Simulation summary

formula & case & theory & remark & result \\
\hline
bare Si(100), with buckled dimers (p(2×2)) & Si atom (bonded to 2 H and 2 N) of intact adsorbed SiH2(NHtBu)2, coverage 0.42 per nm² & r²SCAN+rVV10 & at best metastable, as a reacted form is lower & shortest bond length Si-H 1.47 Å; longest bond length Si-H 1.48 Å; shortest bond length Si-N 1.69 Å; longest bond length Si-N 1.86 Å; height above the adsorbate-free surface's top heavy atom 1.5 Å \\
clean β-Si₃N₄(0001) surface & Si atom (in H6NSi3; bonded to 2 H and N, and to N of the surface; Si-N 1.72 Å, Si-surface N 1.69 Å) of reacted trisilylamine (split into H6NSi3 (on N and Si) and 3 × H (on Si)), adsorption density 0.67 nm⁻² & r²SCAN+rVV10 & the surface is metastable, as it has a lower form; other products may be lower & shortest bond length Si-H 1.47 Å; longest bond length Si-H 1.66 Å; height above the adsorbate-free surface's top heavy atom 1.2 Å \\